With HSE06, on the structure from r²SCAN, of the electrons alone, at long wavelengths, we obtain for Ca2PN3 (space group Cmce) a HSE06 refractive index of 2.125 and a birefringence at the HSE06 level of 0.045.

Calculations on monoclinic Cu₂SiS₃ (space group No. 9) with HSE06, on the structure from r²SCAN+rVV10, of the electrons alone, at long wavelengths yield a HSE06 refractive index of 2.594 and a birefringence at the HSE06 level of 0.038.